Q: What does MACE-MPA-0 (machine-learned potential) give for cobalt diantimonide (CoSb2) (I4/mcm)?
A: The shear modulus (Hill average) is 26.09 GPa, the Young's modulus (Hill average) is 72.54 GPa, the elastic constant C11 is 171.4 GPa, the elastic constant C12 is 86.92 GPa, the elastic constant C13 is 79.91 GPa and the elastic constant C33 is 156.7 GPa.

Task: estimate the MACE-MPA-0+D3(BJ) (machine-learned potential) result for BaCaBiTaO6 (R3).
Answer: shear modulus (Hill average) 50.00 GPa, Young's modulus (Hill average) 131.1 GPa, elastic constant C11 211.3 GPa, elastic constant C12 102.1 GPa, elastic constant C13 71.34 GPa and elastic constant C33 154.0 GPa